{"formula": "Ge_Se in free-standing monolayer 2H-MoSe₂", "xc": "r2SCAN+rVV10 + SOC", "remark": "such values missed their lab check", "(1-/2-) thermodynamic transition level above the valence band edge [eV]": 1.84, "(1-/2-) thermodynamic transition level below the conduction band edge [eV]": -0.38, "(-1/-2) charge transition level relative to the vacuum level [eV]": -3.64}
{"formula": "2H-WS2", "sg": "P63/mmc", "case": "C on W's site", "xc": "r2SCAN+rVV10 with HSE06 band edges", "(0/1-) thermodynamic transition level above the valence band edge [eV]": 0.68, "(0/1-) thermodynamic transition level below the conduction band edge [eV]": 0.91}